Computed values

In2B3N5 in Cm, neutral vacancy on the N sublattice (VN) (site 4 of 5), relative to the pure elements, supercell of 30 atoms / r2SCAN / energy of formation: 0.94 eV